First-principles data

InGa3TeSeS2 [P3m1, no. 156] by LDA (remark: doubtful: it includes the strain energy of another functional's geometry) → energy of mixing from In4TeSeS2 and Ga4TeSeS2 in the P3m1 structure 4.177 meV/atom